Calculated properties

SnAg2SeS2 (Cmc21) by an optimally tuned hybrid (PBE-based) => tuned share of exact exchange at short range 27.5 %, spread of the Wannier function that it's tuned on 2.07 Å²